First-principles data

* ordered Cd0.25Zn0.75S0.75Te0.25 (Cm, No. 8), neutral interstitial cadmium, 32-site supercell, all Δμ = 0 relative to the elemental phases: DFT-HSE06 (remark: doubtful: it includes the strain energy of another functional's geometry) formation energy 2.90 eV
* BaAlSiF (P4/nmm, No. 129), neutral fluorine-site vacancy, 32-site supercell, all Δμ = 0 relative to the elemental phases: WC formation energy 5.28 eV